DFT results

melt-quenched amorphous InGaZnO4 (quench rate 3 K/ps), O atom (bonded to 3 Ga; 3.16 Å from the defect) at an O vacancy holding two H (charge +2; as one H on metal and a hydroxyl; the missing O was bonded to 2 In and 1 Zn; nearest metals In at 2.1 Å, Zn at 2.1 Å, In at 2.2 Å, Ga at 2.9 Å and Zn at 3.4 Å); DFT-r2SCAN (remark: such values missed their lab check; a learned potential made the glass); ¹⁷O quadrupole coupling C_Q (eQV_zz/h): 6.12 MHz; electric-field-gradient (EFG) asymmetry η: 0.56